COOH on the TMM-covered Ru(0001) surface (2.9 TMM nm⁻²), 1.02 nm² cell, tmm: trimethylenemethane
functional: rev-vdW-DF2
nearest-neighbour O_ads–Ru_surf distance: 2.16 Å
nearest-neighbour C_ads–Ru_surf distance: 2.03 Å
maximum O–C bond distance in the adsorbate: 1.36 Å
adsorbate O–H bond length: 0.98 Å